DFT results

formula	case	theory	remark	E_slab+ads − E_slab − E_ads,free [eV]
Cr(CO)6 on low-cristobalite SiO2(101) with OSiMe3 and OH densities of 2.4 and 2.4 per nm², respectively	molecular adsorption, coverage 0.61 nm⁻²	RPBE-D3//r2SCAN+rVV10	not checked against measurements; one of several forms of this termination	-0.48